DFT results

InGaZnO$_4$ in the amorphous state, O atom (neighbours Ga at 1.81 Å (which has 4 O), Zn at 1.97 Å (4 O), In at 2.08 Å (6 O)), pristine, quenched model 6, 1 eV broadening, energies calibrated against the measured ZnO peak by r2SCAN with half a core hole (remark: not checked against measurements; a learned potential made the glass) => peak absorption cross section at the oxygen K edge (1st peak out of 3) 1.04 Mb, O K-edge XAS intensity at the top of peak 2 of 3 (as a cross section) 1.02 Mb, O K-edge absorption cross section at the 3rd of 3 peaks 0.49 Mb